At the DFT (PBE) level, Ge at the Pd position (Ge_Pd) in Au1 Pd1 Sn2 [P-3m1, no. 164] (1/9 substitution) shows an electronic DOS in a window of about ±0.4 eV centered on the Fermi energy of 0.416 states/eV per atom.
According to DFT (PBE), Mg1 Si4 Zr3 [Imm2, no. 44] has a volume of 18 Å³/atom.
At the DFT (PBE) level, the (0001) surface plane of corundum-type dirhodium trioxide (t_film = 4.6 Å) (remark: doubtful: it includes the strain energy of another functional's geometry) shows a γ_surf of 1.1 J/m^2.
At the DFT (PBEsol) level, the (010) surface plane of C1 N2 Ta3 [Amm2, no. 38] (t_film = 18.3 Å) shows a calculated bandgap of 0.0 eV.
According to DFT (r2SCAN), CrReO4 [P-43m] has a magnetization M of 0.8 Bohr magnetons per atom.
According to AM05, the (110) surface plane of Co1 Ni1 W2 [Pmmm, no. 47] (t_film = 4.3 Å) (remark: doubtful: it includes the strain energy of another functional's geometry) has a γ_surf of 3.1 J/m^2.
At the DFT (PBE) level, Zr at the Nb position (Zr_Nb) (site 3 of 3) in C1 N1 Nb1 Ta1 [Pm, no. 6] (1/6 substitution) shows an electronic DOS in a window of about ±0.4 eV centered on the Fermi energy of 0.390 states/eV per atom.
At the DFT (PBEsol) level, C at the N position (C_N) (site 1 of 5) in ordered Sc0.75In0.25N [C2/m, no. 12] (12.5% C doping) shows a unit-cell edge length a of 11.19 angstrom, a b of 6.371 angstrom, a cell parameter along the c axis of 5.591 angstrom, a doped-site bond distance d_avg, averaged over the 6 nearest neighbours of 2.276 angstrom and a lattice volume change on a per-atom basis of 1.360 %.
At the optB88-vdW level, the (110) surface of IrCoCdSi [P4mm] (4.0 Å film) shows a calculated bandgap of 0.0 eV.
At the DFT (r2SCAN) level, Nb substituting for Ge (site 2 of 2) in ZrGe3O8 [Immm] (1 in 6) shows a unit-cell edge length a of 6.108 angstrom, a b of 6.403 angstrom, a cell parameter along the c axis of 6.509 angstrom, a doped-site bond distance d_avg, averaged over the 6 nearest neighbours of 2.026 angstrom and a lattice volume change on a per-atom basis of 3.086 %.
At the HSE06@PBE level, the (010) surface of LiSbSe2 [Cm] (5.7 Å film) shows a calculated bandgap of 1.3 eV.
At the r²SCAN+D3(BJ) level, a 2D sheet of ordered W0.5Mo0.5Te2 [Cm, no. 8] (N = 2 layers) shows a cleaving energy of 0.4 J/m^2.
At the DFT (PBE) level, a (10-10) film of Ti (about 10 Å thick) shows a WF of 3.9 eV.
According to DFT (PBE), the (111) surface plane of L12 VIr3 (t_film = 8.8 Å) (remark: doubtful: it includes the strain energy of another functional's geometry) has a γ_surf of 2.8 J/m^2.
According to DFT (PBEsol), GeSi2N4 [Pm] has a unit-cell edge length a of 7.742 angstrom, a b of 2.967 angstrom and a cell parameter along the c axis of 7.771 angstrom.
At the MACE-MPA-0 (machine-learned potential) level, the (100) surface plane of Mo2 Nb1 W2 [C2/m, no. 12] (t_film = 13.1 Å) shows a γ_surf of 3.7 J/m^2.